DFT results

Q: What does r²SCAN+rVV10 give for the reaction C2H6ClOSi* + H* → C2H7ClOSi at a full inhibitor layer of dichlorodimethylsilane (bound by SiMe2Cl2 + H* → SiC2H6Cl* + HCl; 2.8 per nm²) on amorphous SiO2 with 4.1 OH/nm² (1.45 nm² surface unit cell) (remark: this method missed its lab check on layers' densities and losses; one patch of a glass that a learned potential made; the slab has a lower form)?
A: The energy barrier is 1.94 eV, the energy of reaction to the adsorbed products is 1.87 eV, the energy change of reaction, with the gaseous product released from the surface is 2.51 eV and the desorption energy of the gaseous by-product is 0.64 eV.

Task: estimate the optB88-vdW//r²SCAN+rVV10 result for the reaction N-H* + Mo(MeCp)(CO)2(NO) → N-Mo(CO)2(NO)* + MeCpH (Mo(MeCp)(CO)2(NO) = dicarbonyl(methylcyclopentadienyl)(nitrosyl)molybdenum) on amorphous Si3N4 with 4.3 NH2 and 4.3 NH per 100 Å² of surface (1.16 nm² surface unit cell) (remark: r2SCAN+rVV10 missed its lab check on barriers; its edge-sharing tetrahedra may be unusually reactive; one patch of a glass that a learned potential made; the slab has a lower form).
Answer: barrier height measured from the adsorbed state 1.45 eV and ETS − E(separated reactants) 0.45 eV

Task: estimate the ωB97M-V//r²SCAN+rVV10 result for the reaction Si-H* + SiHCl3 → Si-SiCl3* + H2 on Si(110), with one H on each top Si atom (1.25 nm² cell) (remark: r2SCAN+rVV10 missed its lab check on barriers).
Answer: barrier height measured from the adsorbed state 2.88 eV and ETS − E(separated reactants) 2.53 eV

Task: estimate the r²SCAN+rVV10 result for the reaction GeH4(g) + Cl* → H* + GeH3Cl(g) (exchange with a surface group; the two bonds swap partners) at a surface Ge atom next to Si on Cl-covered Si(001)-2×1 (2.36 nm² cell) (remark: not checked against measurements).
Answer: ΔE‡ (from the adsorbed state) 1.40 eV, saddle-point energy relative to the separated reactants 1.26 eV, reverse activation energy from the adsorbed products 1.21 eV and overall activation energy, largest rise from any state to a later one, with desorption included 1.40 eV

Q: What does r²SCAN+rVV10 give for the etch step *Hf + *NH2 + HBr(g) → *Hf-Br + NH3(g) (HBr turning NH2 into NH3) on aminated m-HfO2(001) (3.8 bridging NH2/nm², 3.8 bridging OH/nm²) (surface unit cell of 1.06 nm²) (remark: not checked against measurements; no saddle was found; the surface is metastable, as it has a lower form)?
A: The Ea from the initial state of the path is 0.00 eV.